Formula; Symmetry; System; Functional; Remark; Result
bare Rh(111); -; "O atom (bonded to C; one of 3 alike) of intact adsorbed Co(CO)3(NO), coverage 1.01 per nm²"; RPBE ΔSCF on r2SCAN+rVV10 geometries; "its lab check passed, but had no case like this; at best metastable, as a reacted form is lower"; binding energy of the O 1s photoemission line (zero at the Fermi level, calibrated using one measured line) 531.25 eV
α-Al2O3; R-3c; pair made of a F atom occupying an O lattice site and a missing O atom, total magnetization (μB): 0 for q = +1, 1 for q = 0, metastable minimum for q = +1; HISS; such values missed their lab check; "vertical emission energy for radiative capture of an electron by the defect in charge state +1 0.13 eV; vertical absorption energy for exciting an electron from the defect at charge 0 to the conduction band 3.83 eV; Eem for hole capture at q = 0 (vertical, if radiative) 5.62 eV; vertical valence-band-to-defect transition energy, initial charge +1 9.31 eV"
acid–base equilibrium [Cr(NH2OH)(H2O)5]³⁺ ⇌ H⁺ + [Cr(NH2OH)(OH)(H2O)4]²⁺ in aqueous medium; -; ligand, in any protonation state: hydroxylamine; ωB97M-V/SMD//B3LYP-D4 with 12 explicit outer waters; "this method missed its lab check; the method's mean absolute error on like measurements is 1.6 log units"; "acidity constant pK_a at 25 °C 2.2; standard reaction Gibbs energy at 25 °C 12.8 kJ mol⁻¹"
cubic Ta; Im-3m; Br diffusing interstitially, at 1 bar Br2, assuming a dilute solution and no compound formation; PBEsol + harmonic transition-state theory on rescaled r2SCAN geometries and vibrations; not checked against measurements; "log₁₀[Φ/(atoms m⁻¹ s⁻¹)] at 100 °C -44.5; log₁₀[Φ/(atoms m⁻¹ s⁻¹)] at 400 °C -17.0; log₁₀[Φ/(atoms m⁻¹ s⁻¹)] at 800 °C -4.2"
cubic BAs; -; pair made of a C atom occupying an As lattice site and a missing B atom, lowest-energy structure taken separately for each charge; DFT-r2SCAN; not checked against measurements; "algebraically smallest eigenvalue of Pij, the elastic dipole tensor, in the -2 charge state with EF at the valence-band edge (positive if the crystal expands) -20.0 eV; second-largest principal value of the elastic dipole tensor Pij at q = -2 with the Fermi level at the valence band edge (positive sign for expansion) -9.9 eV; highest principal component of the elastic dipole tensor, P_max (charge state -2, Fermi level at the valence band maximum, positive for expansion of the host) -3.2 eV"
H at an interstitial site in amorphous In-Si-Zn oxide (In:Si:Zn = 3:1:2 at. ratio); -; number of atoms: 145, sample index: 3; r2SCAN + transition-state theory; "a learned potential made the glass; the activation energy is too high, to judge by measurements on In-Ga-Zn oxides"; "base-10 logarithm of the defect diffusivity in cm²/s at 100 °C, Fermi energy at the conduction band edge, with trapping at charge -1 -17.7; base-10 logarithm of the defect diffusivity in cm²/s at 200 °C, Fermi energy at the conduction band edge, with trapping at charge -1 -14.3; base-10 logarithm of the defect diffusivity in cm²/s at 300 °C, Fermi energy at the conduction band edge, with trapping at charge -1 -12.1; base-10 logarithm of the defect diffusivity in cm²/s at 400 °C, Fermi energy at the conduction band edge, with trapping at charge -1 -10.5"
Ni(CH2CHCH2)2* → Ni(CH2CHCH2)* + CH2CHCH2* on NiSi2(111) with Si termination and a CH2CHCH2 precoverage of 5.2 per nm²; -; slab cell with a surface area of 1.15 nm²; RPBE//rev-vdW-DF2; "the surface itself rearranges; it may split as it lands; the layer has a lower arrangement that the search missed; the layer rearranges into a higher form than its reference, and a lower one may exist; the search may have missed a lower arrangement of the layer; the reactant is unbound in this method, so this means little"; intrinsic activation energy of the surface step, from the adsorbed reactant 1.95 eV
hydroxylated hexagonal La2O3(0001), with 10.0 OH per nm²; -; reaction OH* + H2O2 → OOH* + H2O (surface group's replacement), 1.20 nm² cell; r2SCAN+rVV10; the product isn't quite the equation's; difference in zero-point energy between the separated products and the separated reactants (products minus reactants) -0.05 eV
monoclinic HfO2; P21/c; vanadium (V, which isn't a vacancy) on Hf's site, charge -2, spin 3/2, about C1 symmetry, nucleus: O with 2 Hf at 1.99 to 2.01 Å and 1 V at 2.09 Å, 2.09 Å from the atom with the most spin; r2SCAN on HSE06 geometries; in a test radical the isotropic part was over 25% off the all-electron value; "isotropic hyperfine parameter a for ¹⁷O 0.10 MHz; ¹⁷O anisotropic hfi parameter (A∥ − a)/2 0.47 MHz"
reaction MoH2Cp2(g) + 7/2 N2H4(g) → MoN(s) + 2 C2H2(g) + 6 HCN(g) + 8 H2(g); -; -; rev-vdW-DF2; this method missed its lab check, putting depositions too far uphill; "reaction energy (electronic) 9.54 eV; reaction Gibbs energy at 200 °C with all gaseous species at partial pressures of 1 bar -0.47 eV; reaction Gibbs energy at 300 °C with all gaseous species at partial pressures of 1 bar -2.11 eV; reaction Gibbs energy at 400 °C with all gaseous species at partial pressures of 1 bar -3.77 eV"
decomposition of surface-bound MoO2Cl2 to surface-bound MoOCl2 and O on Mo(321) with 7.2 coadsorbed CH3 per nm²; -; slab cell with a surface area of 1.11 nm²; r2SCAN+rVV10//rev-vdW-DF2; "the same calculation in rev-vdW-DF2 missed its lab check on clean surfaces' barriers; the saddle has no imaginary mode on a rigid slab; the layer rearranges into a higher form than its reference, and a lower one may exist; the search may have missed a lower arrangement of the layer"; "transition-state energy referenced to the vapor-phase reactant -3.76 eV; coverage-induced shift of the transition-state energy from its clean-surface value, both relative to the gas phase 2.81 eV"
V_O near the amorphous-Al2O3/ZnO(11-20) interface; -; in the ZnO, 0.5 Å away from interface 1, site bonded to 1 aluminum and 3 zinc atoms; DFT-HSE06; "one site in one model; shallow levels aren't counted"; "thermodynamically stable charge state for EF at the ZnO valence band maximum 2 e; q (EF at ZnO CBM) 0.00 e"